Simulation summary

amorphous germanium-antimony-selenium (15 at.% Ge, 22 at.% Sb and 63 at.% Se) by r2SCAN with HSE06's shift (remark: a learned potential made the glass) → refractive index at 1550 nm 2.772